Computed values

compound & space group & case & theory & remark & result \\
\hline
nickel monoaluminide & Pm-3m & vacancy-mediated migration of Nb, Ni sublattice, paired with V_Ni, rich limits at the elemental references or the onset of spontaneous vacancy formation, other compounds not considered & RPBE on r2SCAN geometries & the same calculation in r2SCAN missed its lab check; an upper bound; diffusion in real samples may be far faster & activation energy of diffusion with equilibrium vacancies (Ni-rich) 3.30 eV; activation energy of diffusion with equilibrium vacancies (Al-rich) 2.26 eV \\
tantalum nitride & P-62m & vacancy-mediated migration of Al, Ta sublattice, paired with V_Ta, rich limits at the elemental references or the onset of spontaneous vacancy formation, other compounds not considered & PBEsol on r2SCAN geometries & the same calculation in r2SCAN missed its lab check; may not be converged with the cell's size; diffusion in real samples may be far faster & activation energy of diffusion with equilibrium vacancies (Ta-rich) 7.13 eV; activation energy of diffusion with equilibrium vacancies (N-rich) 4.45 eV \\
MoP & P-6m2 & Ag migration by the vacancy mechanism, on P's site, paired with a vacancy of P, rich limits set by the pure elements or spontaneous vacancies, ignoring other compounds & RPBE on r2SCAN geometries & the same calculation in r2SCAN missed its lab check; diffusion in real samples may be far faster & activation energy of diffusion with equilibrium vacancies (Mo-rich) 3.16 eV; activation energy of diffusion with equilibrium vacancies (P-rich) 4.42 eV \\
ruthenium monosilicide & Pm-3m & vacancy-mediated migration of Ca, Ru sublattice, paired with V_Ru, rich limits at the elemental references or the onset of spontaneous vacancy formation, other compounds not considered & RPBE on r2SCAN geometries & the same calculation in r2SCAN missed its lab check; may not be converged with the cell's size; an upper bound; diffusion in real samples may be far faster & activation energy of diffusion with equilibrium vacancies (Ru-rich) 3.90 eV; activation energy of diffusion with equilibrium vacancies (Si-rich) 3.43 eV \\